{"compound": "amorphous InGaZnO_x (In/Ga/Zn molar ratio 4/2/3)", "system": "O atom (bonded to 2 In, 1 Ga and 1 Zn; 3.93 Å from the defect) at interstitial H (charge -1; as a hydroxyl; nearest metals Ga at 2.2 Å, Zn at 2.2 Å, Ga at 2.5 Å, Zn at 2.6 Å and In at 3.1 Å)", "method": "DFT (r2SCAN)", "remark": "such values missed their lab check; a learned potential made the glass; metals trap two of the electrons, and in HSE06 such forms are almost never as stable as charge +1; includes a lasting rearrangement of the glass", "¹⁷O quadrupole coupling C_Q (eQV_zz/h) [MHz]": -1.79, "electric field gradient asymmetry parameter": 0.48}
{"compound": "otherwise H-passivated (110) surface of Si", "system": "band of the symmetric Si-H stretch of SiH3 bonded to Si (one mode per cell) at the reacting site after the step SiH3Cl(g) → SiH3* + Cl* (at two bonded surface atoms (bare Si and bare Si)), slab model with a cell area of 1.3 nm²", "method": "DFT (PBEsol)", "remark": "not checked against measurements; the product may have lower forms", "out-of-plane IR intensity per cell [km/mol]": 15}
{"compound": "interstitial O in amorphous In-Ga-Zn oxide (In:Ga:Zn = 4:1:1)", "system": "at a site where it rests at charge 0 as a peroxide ion, with O bonded to Zn at 2.08 Å, In at 2.16 Å, and O bonded to In at 2.18 Å, In at 2.31 Å, Zn at 2.36 Å", "method": "HSE06 (relaxed in HSE06)", "remark": "a learned potential made the glass; not checked against measurements, and a related check on crystals missed; one site in one model", "effective two-electron correlation energy (U_eff) [eV]": -0.87}
{"compound": "IGZO", "space_group": "P2/m, no. 10", "system": "Rh-for-Ga substitution, Ga and Zn ordered in rows, charge +1, spin 1/2, about Cs symmetry, nucleus: In with 6 O at 2.16 to 2.23 Å, 4.98 Å from the atom with the most spin, mean of 2 alike", "method": "r2SCAN on HSE06 geometries", "remark": "the isotropic part lacks core polarization", "¹¹⁵In isotropic hyperfine constant [MHz]": 2.68, "b(¹¹⁵In) (A∥ = a + 2b) [MHz]": 0.20}